Calculated properties

DFT (PBEsol) run on TiW3N4 [#44], (1 0 0) face, 4.3 Å thick film finished: D(E) averaged from about 0.2 eV below to about 0.2 eV above E_F = 0.851 states/eV per atom
r2SCAN meta-GGA run on Pb8Te, (001) film, about 10 Å thick, with Sr for the outermost Pb (remark: doubtful) finished: D(E) averaged from about 0.2 eV below to about 0.2 eV above E_F = 0.674 states/eV per atom
HSE12 run on La3Ni4Si2 [#12], (0 1 0) face, 8.0 Å thick film finished: D(E) averaged from about 0.2 eV below to about 0.2 eV above E_F = 0.569 states/eV per atom
r2SCAN meta-GGA run on PdIn [#198], (0 0 1) face, 5.2 Å thick film (remark: doubtful) finished: D(E) averaged from about 0.2 eV below to about 0.2 eV above E_F = 0.514 states/eV per atom
HSE06 hybrid DFT run on HfPdCu [#123], (1 1 0) face, 4.7 Å thick film finished: D(E) averaged from about 0.2 eV below to about 0.2 eV above E_F = 0.482 states/eV per atom
r2SCAN+rVV10 run on TiMo2Al [#216], (1 1 0) face, 4.4 Å thick film finished: D(E) averaged from about 0.2 eV below to about 0.2 eV above E_F = 1.028 states/eV per atom
DFT (PBEsol) run on NbRhPtCu [#119], (1 0 0) face, 5.9 Å thick film finished: D(E) averaged from about 0.2 eV below to about 0.2 eV above E_F = 1.130 states/eV per atom
r2SCAN meta-GGA run on BaZnSn2 [#63], (0 0 1) face, 4.7 Å thick film finished: D(E) averaged from about 0.2 eV below to about 0.2 eV above E_F = 0.401 states/eV per atom
HSEsol run on Sc6BiO12 [#148], (11-20) face, 9.4 Å thick film finished: D(E) averaged from about 0.2 eV below to about 0.2 eV above E_F = 0.408 states/eV per atom
r2SCAN meta-GGA run on Ti2Pd3Ag [#123], (1 0 1) face, 11.0 Å thick film finished: D(E) averaged from about 0.2 eV below to about 0.2 eV above E_F = 0.949 states/eV per atom
DFT-LDA run on VCo4Ga3, (100) film, about 8 Å thick ({110} on the underlying cubic axes) finished: D(E) averaged from about 0.2 eV below to about 0.2 eV above E_F = 0.682 states/eV per atom, largest on-site spin moment = 0.002 μB
DFT-LDA run on Cr4Ru, thin film exposing the (100) face, parent-cubic {210} orientation, with a thickness of about 10 Å finished: D(E) averaged from about 0.2 eV below to about 0.2 eV above E_F = 1.101 states/eV per atom
r2SCAN+SOC run on Sc4Pt2AuAg [#166], (11-20) face, 4.7 Å thick film finished: D(E) averaged from about 0.2 eV below to about 0.2 eV above E_F = 0.885 states/eV per atom
HSE06 hybrid DFT run on Ca2Au2Cu [#71] finished: D(E) averaged from about 0.2 eV below to about 0.2 eV above E_F = 0.326 states/eV per atom
GAM run on AuAgCuIn3 [#12], (1 1 0) face, 4.7 Å thick film (remark: doubtful) finished: D(E) averaged from about 0.2 eV below to about 0.2 eV above E_F = 0.425 states/eV per atom
HSE06 hybrid DFT run on MnGa12 [#204], (0 0 1) face, 3.7 Å thick film finished: D(E) averaged from about 0.2 eV below to about 0.2 eV above E_F = 0.382 states/eV per atom, spin polarisation in the vicinity of the Fermi level = -5.84 %, largest on-site spin moment = 4.176 μB
DFT-LDA run on Sc4BBi2 [#139], (0 0 1) face, 22.4 Å thick film finished: D(E) averaged from about 0.2 eV below to about 0.2 eV above E_F = 0.750 states/eV per atom
HSE06 hybrid DFT run on Ca5Au4Ge [#123], (1 1 0) face, 10.0 Å thick film finished: D(E) averaged from about 0.2 eV below to about 0.2 eV above E_F = 0.482 states/eV per atom
r2SCAN+SOC run on Pd2Au2Ag3 [#12] finished: D(E) averaged from about 0.2 eV below to about 0.2 eV above E_F = 0.294 states/eV per atom
HSE06 hybrid DFT run on Cu3Si [Pm-3m], (111) surface, 10.4 Å film finished: D(E) averaged from about 0.2 eV below to about 0.2 eV above E_F = 0.254 states/eV per atom
r2SCAN+SOC run on Co2PdNi [#187], (11-20) face, 3.8 Å thick film finished: D(E) averaged from about 0.2 eV below to about 0.2 eV above E_F = 0.939 states/eV per atom, largest on-site spin moment = 2.128 μB, highest atom-resolved orbital moment m_L in absolute value = 0.086 μB
SOGGA run on MoIr8, thin film exposing the (100) face, parent-cubic {110} orientation, with a thickness of about 8 Å finished: D(E) averaged from about 0.2 eV below to about 0.2 eV above E_F = 1.048 states/eV per atom
r2SCAN meta-GGA run on W2Cr [#139], (1 1 0) face, 10.8 Å thick film finished: D(E) averaged from about 0.2 eV below to about 0.2 eV above E_F = 0.722 states/eV per atom
r2SCAN+rVV10 run on RhNiSi4 [R-3m], (11-20) surface, 7.8 Å film finished: D(E) averaged from about 0.2 eV below to about 0.2 eV above E_F = 0.348 states/eV per atom
HSE06 hybrid DFT run on YCu4Al2 [I4/mmm], (101) surface, 4.0 Å film finished: D(E) averaged from about 0.2 eV below to about 0.2 eV above E_F = 0.355 states/eV per atom
HISS run on Mn3Si [#59] finished: D(E) averaged from about 0.2 eV below to about 0.2 eV above E_F = 0.231 states/eV per atom, spin polarisation in the vicinity of the Fermi level = 31.49 %, largest on-site spin moment = 3.622 μB [experiment: Mn3Si (DO3, Fm-3m): ordered moment 0.19 μB (for Mn, A,C site)]
DFT (PBEsol) run on MgRh2Al [P4/mmm], (110) surface, 6.4 Å film (remark: doubtful) finished: D(E) averaged from about 0.2 eV below to about 0.2 eV above E_F = 0.610 states/eV per atom
SOGGA run on TiMo2, thin film exposing the (110) face, t ≈ 11 Å, outermost Ti atoms replaced with Ta (remark: doubtful) finished: D(E) averaged from about 0.2 eV below to about 0.2 eV above E_F = 0.745 states/eV per atom
DFT (PBEsol) run on Ir2CoAl [#156], (11-20) face, 5.4 Å thick film finished: D(E) averaged from about 0.2 eV below to about 0.2 eV above E_F = 1.257 states/eV per atom, spin polarisation in the vicinity of the Fermi level = -22.30 %, largest on-site spin moment = 1.468 μB
DFT (PBEsol) run on MnFeB3 [Cmcm] finished: D(E) averaged from about 0.2 eV below to about 0.2 eV above E_F = 0.537 states/eV per atom, spin polarisation in the vicinity of the Fermi level = -25.77 %, arithmetic mean of the Voigt and Reuss shear moduli = 177.2 GPa, VRH-averaged elastic modulus E = 441.5 GPa, largest on-site spin moment = 1.566 μB, VRH Poisson's ratio = 0.246
DFT (PBEsol) run on Mg3AuZn2 [#123], (1 1 0) face, 4.7 Å thick film (remark: doubtful) finished: D(E) averaged from about 0.2 eV below to about 0.2 eV above E_F = 0.414 states/eV per atom
r2SCAN+SOC run on La5Ag4Al [#123] finished: D(E) averaged from about 0.2 eV below to about 0.2 eV above E_F = 0.828 states/eV per atom